First-principles data

C15 TaV$_2$ [Fd$\bar{3}$m], hafnium replacing tantalum, 1 in 8 / r2SCAN+rVV10 (remark: doubtful: it includes the strain energy of another functional's geometry) / substitution energy: 0.65 eV
Re$_3$MoS$_3$Se$_2$Te$_3$ [Cm] / r2SCAN+D3(BJ)-ATM / mean density of states in a window of roughly ±0.4 eV centred on E$_F$: 0.355 states/eV per atom